Calculated properties

Compound; Symmetry; System; Method; Remark; Result
α-cristobalite SiO2(101) surface with 4.9 single silanol groups per nm²; -; "band of the Si-I stretch of I bonded to Si (mixed with the skeletal bend at SiH2 bonded to I and O; one mode per cell) at the reacting site after the step O-H* + SiH2I2 → O-SiH2I* + HI, computational cell 1.6 nm² in area"; PBEsol; "such values missed their lab check in r2SCAN+rVV10; the product may have lower forms; less sure, as it couples to atoms that were held"; harmonic frequency 348 cm-1
gas-phase dissociation Ge(allyl)Me3⁺ → GeMe3⁺ + allyl; -; -; ωB97M-V//ωB97X-D3(BJ); not checked against measurements; fragmentation energy at 0 K 1.07 eV
gas-phase oxidative addition Rh(C2H4)2(acac) + SiH4 → RhH(C2H4)2(SiH3)(acac); -; acac: acetylacetonate; ωB97X-D3(BJ); -; "reaction entropy ΔSr (298 K, 1 bar) -138.8 J/(mol K); vibrational zero-point term in ΔrH 10.8 kJ/mol"
gas-phase reaction TiCp(OH)3 → TiCp(OH)2 + OH; -; -; a collision-limit estimate on ωB97M(2)//PBE0-D3(BJ); not checked against measurements; "upper bound on log10(k∞/s⁻¹) at 200 °C -25.5; upper bound on log10(k∞/s⁻¹) at 300 °C -17.9; upper bound on log10(k∞/s⁻¹) at 400 °C -12.6"
TiO2 (anatase, (101) surface, no adsorbates); -; ordered monolayer of the alcohol C4H10O (R-OH → RO* + H*, R = butyl, H* on a surface anion); r²SCAN+rVV10 on rev-vdW-DF2 geometries; "not checked against measurements; a small difference, which magnifies errors; at one density or more, protons moved, so the layer isn't quite the equation's product"; "grafting energy per additional molecule between grafting densities of 2.58 and 3.45 nm⁻² (negative = favourable) -1.3 eV; grafting energy per additional molecule between grafting densities of 3.45 and 5.17 nm⁻² (negative = favourable) -1.2 eV"
amorphous In-Ga oxide (In:Ga = 1:5); -; O atom (neighbours Ga at 1.83 Å (which has 5 O), Ga at 1.89 Å (4 O), Ga at 1.99 Å (6 O)), defect-free, quenched sample 2; r²SCAN; "not checked against measurements; a learned potential made the glass"; initial-state O 1s core-level binding energy shift relative to the O average in the defect-free film -0.36 eV
non-crystalline Ga-Zn oxide of metal composition Ga:Zn = 2:1; -; "O atom (bonded to 2 Ga and 1 Zn; 3.17 Å from the defect) at an O vacancy holding one H (charge +1; as H on metal; the missing O was bonded to 3 Ga; nearest metals Ga at 1.9 Å, Ga at 2.4 Å, Ga at 2.6 Å, Ga at 3.0 Å and Zn at 3.3 Å)"; HSE06 on r²SCAN geometries; "such values missed their lab check; a learned potential made the glass; includes a lasting rearrangement of the glass"; ¹⁷O quadrupolar coupling constant C_Q 4.40 MHz
amorphous In-Ga-Zn oxide (In:Ga:Zn = 2:1:2); -; O atom (bonded to 1 In, 1 Ga and 1 Zn at 1.83 to 2.15 Å), defect-free, quenched sample 2; r²SCAN with semicore states; "such values missed their lab check; a learned potential made the glass"; ¹⁷O quadrupolar coupling constant C_Q 5.01 MHz
gas-phase dissociative electron attachment e⁻ + AlMe(SMe) → Al(SMe) + CH3⁻; -; -; B2GP-PLYP-D3(BJ)//ωB97X-D3(BJ); not checked against measurements; thermochemical onset at 0 K 1.75 eV
Ti5Si3; P63/mcm, #193; Ti lattice sites left vacant at random, Ti-site fraction 10%, overall site fraction 6.2/100, no phonons, direction-averaged; r²SCAN + Kubo-Greenwood on PBEsol geometries; "not checked against measurements; the host has few or slow carriers, so it may be off severalfold"; "residual electrical resistivity 256 μΩ cm; concentration-normalised residual resistivity of the defects 41 μΩ cm per % of sites"
monoclinic (P21/c) Hf0.5Zr0.5O2 with Mg on 6.25% of the cation sites and compensating vacancies on 3.12% of the O sites; -; clamped to the polar phase's (001) plane at +2% biaxial strain, in its own lowest orientation, one quasi-random Hf15Zr15Mg2O62 cell; r²SCAN+rVV10; -; "O effective coordination number 3.4; mean bond length of oxygen atoms 2.128 angstrom"
asymmetric 33.6° grain boundary (-2 -13 5)/(-3 -3 2) (Σ33) in CsCl-type NiAl; -; -; LAK + Landauer transport; the same calculation in r2SCAN missed its lab check on pure metals' clean boundaries; "RA product 0.955 fΩ m²; average probability that an electron coming from the (-2 -13 5) grain is reflected 48.4 %; average probability that an electron coming from the (-3 -3 2) grain is reflected 51.1 %; specific Landauer conductance (per unit area) 0.5209 ×10¹⁵ S/m²"
Langmuir–Hinshelwood step BH3* + F* → BH2* + HF* on the (110) surface of Mo precovered with 10.7 F per nm²; -; slab area 1.12 × 10⁻¹⁴ cm² per cell; harmonic transition-state theory on RPBE//rev-vdW-DF2; "the layer rearranges into a higher form than its reference, and a lower one may exist; an adsorbed state may be short-lived; the layer has a lower arrangement that the search missed"; log10 of the backward rate constant in site⁻¹ s⁻¹ at 300 °C and unit coverages 4.9
Si4O5N2 on (001) silicon; -; "N vacancy (charge -1; 3.0 Å into the amorphous Si4O5N2 from the interface; nearest its centre are O at 0.2 Å, Si at 1.7 Å and Si at 1.8 Å) in a stack"; PBEsol on HSE06 geometries; "atoms' shifts narrowly missed their lab check; one small model of the interface; atoms move off their sites"; "initial-state contribution to the defect-induced O 1s binding-energy shift of an atom 0.2 Å from the defect's center -0.18 eV; initial-state contribution to the defect-induced Si 2p binding-energy shift of an atom 1.7 Å from the defect's center -0.36 eV; initial-state contribution to the defect-induced Si 2p binding-energy shift of an atom 1.8 Å from the defect's center -0.17 eV; initial-state contribution to the defect-induced O 1s binding-energy shift ΔEB of an individual atom 2.6 Å from the defect center (algebraically lower of 2 distinct shifts at that distance) -0.28 eV; defect-induced O 1s core-level binding energy shift (initial-state approximation, single atom at 2.6 Å from the defect centre, higher-valued of 2 groups there) -0.19 eV; initial-state contribution to the defect-induced N 1s binding-energy shift of an atom 2.6 Å from the defect's center -0.07 eV"
a-InGaZnO (In:Ga:Zn = 4:1:1); -; "O atom (bonded to 3 In and 1 Zn; 3.77 Å from the defect) at interstitial H (charge -1; as a hydroxyl; nearest metals In at 2.6 Å, In at 2.6 Å, Zn at 2.7 Å, In at 2.8 Å and In at 2.8 Å)"; r²SCAN; "such values missed their lab check; a learned potential made the glass; metals trap two of the electrons, and in HSE06 such forms are almost never as stable as charge +1"; "¹⁷O quadrupolar coupling constant C_Q 2.68 MHz; EFG asymmetry parameter η 0.20"
a-InGaZnO (In:Ga:Zn = 1:1:4); -; "Zn atom (bonded to 4 O; 3.03 Å from the defect) (the higher in coupling of 2 such) at interstitial H (charge -1; as H on metal; nearest metals Ga at 1.6 Å, Zn at 2.6 Å, Zn at 2.9 Å, Zn at 3.0 Å and Zn at 3.0 Å)"; LAK on r²SCAN geometries; "such values missed their lab check; a learned potential made the glass; usually not the lowest form at this charge"; C_Q(⁶⁷Zn) 13.7 MHz